{"formula": "clean W(110) surface", "case": "reaction RuCpEt(CO)2 → Ru(C5H5)(CO)2* + Et* (RuCpEt(CO)2 = dicarbonyl(cyclopentadienyl)(ethyl)ruthenium), surface cell area 1.13 nm², p = 10 Pa", "xc": "transition-state theory on r2SCAN+rVV10", "remark": "this method missed its lab check on sticking probabilities; with estimated vibrations", "log10(A / s⁻¹) for the reaction from the adsorbed state at 250 °C": 13.1, "decadic logarithm of the rate coefficient in s⁻¹ for reaction out of the adsorbed state at 250 °C": 8.2}
{"formula": "pristine TiN(100)", "case": "reaction [C5H4N]* + MoO2Cl2 → Cl* + [C5H4N]MoO2Cl* at a full inhibitor layer of pyridine (bound by pyridine → C5H4N* + ½ H2; 4.5 per nm²), less one molecule per cell,, surface cell area 1.78 nm², p = 10 Pa", "xc": "transition-state theory on r2SCAN+rVV10", "remark": "not checked against measurements; from a constrained structure, not a true saddle; the adsorbed precursor is ionized, so this holds only at about one per cell; the top may be a constrained point on the way into the layer; with estimated vibrations", "log10(A / s⁻¹) for the reaction from the adsorbed state at 400 °C": 10.5, "decadic logarithm of the rate coefficient in s⁻¹ for reaction out of the adsorbed state at 400 °C": 6.9}
{"formula": "amorphous SiO2 surface with an OH density of 4.1 nm⁻²", "case": "reaction O-[C3H9Si]* + SiH(NMe2)3 → O-SiH(NMe2)2* + [C3H9Si]NMe2 (SiH(NMe2)3 = tris(dimethylamino)silane) at a full inhibitor layer of (dimethylamino)trimethylsilane (bound by SiMe3(NMe2) + H* → SiC3H9* + C2H7N; 2.8 per nm²), less one molecule per cell,, surface cell area 1.45 nm², p = 10 Pa", "xc": "transition-state theory on r2SCAN+rVV10", "remark": "not checked against measurements; one patch of a glass that a learned potential made; the slab has a lower form; with estimated vibrations", "log10(A / s⁻¹) for the reaction from the adsorbed state at 250 °C": 11.3, "decadic logarithm of the rate coefficient in s⁻¹ for reaction out of the adsorbed state at 250 °C": -11.5}
{"formula": "a-Si3N4 slab terminated by NH2 (4.3 nm⁻²) and NH (4.3 nm⁻²)", "case": "reaction [C2H3O2]* + MoO2Cl2 → Cl* + [C2H3O2]MoO2Cl at a full inhibitor layer of acetic acid (bound by AcOH + NH2* → C2H3O2* + NH3; 4.3 per nm²), surface cell area 1.16 nm², p = 10 Pa", "xc": "transition-state theory on r2SCAN+rVV10", "remark": "not checked against measurements; from a constrained structure, not a true saddle; its edge-sharing tetrahedra may be unusually reactive; one patch of a glass that a learned potential made; the slab has a lower form; with estimated vibrations", "log10(A / s⁻¹) for the reaction from the adsorbed state at 400 °C": 13.2, "decadic logarithm of the rate coefficient in s⁻¹ for reaction out of the adsorbed state at 400 °C": -1.4}
{"formula": "amorphous Al2O3 with 7.2 OH per nm²", "case": "reaction O-[C3H7Cl2Si]* + MoCl5 → O-MoCl4* + [C3H7Cl2Si]Cl at a full inhibitor layer of trichloro(propyl)silane (bound by Si(nPr)Cl3 + H* → SiC3H7Cl2* + HCl; 2.7 per nm²), 1.11 nm² cell, gas at 10 Pa", "xc": "transition-state theory on r2SCAN+rVV10", "remark": "not checked against measurements; one patch of a glass that a learned potential made; the slab has a lower form; with estimated vibrations", "log10(A / s⁻¹) for the reaction from the adsorbed state at 400 °C": 10.6, "decadic logarithm of the rate coefficient in s⁻¹ for reaction out of the adsorbed state at 400 °C": -1.5}
{"formula": "clean Ru(0001) surface", "case": "reaction Ti(NMe2)4 → Ti(NMe2)3* + NMe2* (Ti(NMe2)4 = tetrakis(dimethylamido)titanium) at a full inhibitor layer of butanethiol (bound by BuSH → C4H9S* + ½ H2; 5.7 per nm²), surface cell area 1.57 nm², p = 10 Pa", "xc": "transition-state theory on r2SCAN+rVV10", "remark": "not checked against measurements; a surface atom is drawn up, over an unknown barrier; from a constrained structure, not a true saddle; the top may be a constrained point on the way into the layer; with estimated vibrations", "log10(A / s⁻¹) for the reaction from the adsorbed state at 250 °C": 8.1, "decadic logarithm of the rate coefficient in s⁻¹ for reaction out of the adsorbed state at 250 °C": -64.1}
{"formula": "clean Cu(111) surface", "case": "reaction [C2H2N3]* + HfCp(NMe2)3 → NMe2* + [C2H2N3]Hf(C5H5)(NMe2)2* (HfCp(NMe2)3 = (cyclopentadienyl)tris(dimethylamido)hafnium) at a full inhibitor layer of 1,2,4-triazole (bound by triazole → C2H2N3* + ½ H2; 5.4 per nm²), surface cell area 1.48 nm², p = 10 Pa", "xc": "transition-state theory on r2SCAN+rVV10", "remark": "not checked against measurements; a structure isn't fully relaxed; from a constrained structure, not a true saddle; with estimated vibrations", "log10(A / s⁻¹) for the reaction from the adsorbed state at 250 °C": 13.1, "decadic logarithm of the rate coefficient in s⁻¹ for reaction out of the adsorbed state at 250 °C": -18.0}
{"formula": "clean Mo(110) surface", "case": "reaction AlEt3 → AlEt2* + Et* (AlEt3 = triethylaluminium) at a full inhibitor layer of butanethiol (bound by BuSH → C4H9S* + ½ H2; 5.9 per nm²), surface cell area 1.54 nm², p = 10 Pa", "xc": "transition-state theory on r2SCAN+rVV10", "remark": "not checked against measurements; a higher saddle may lie on the way; an unconfirmed saddle; the inhibitors move aside, over an unknown barrier; with estimated vibrations", "log10(A / s⁻¹) for the reaction from the adsorbed state at 250 °C": 10.7, "decadic logarithm of the rate coefficient in s⁻¹ for reaction out of the adsorbed state at 250 °C": -18.5}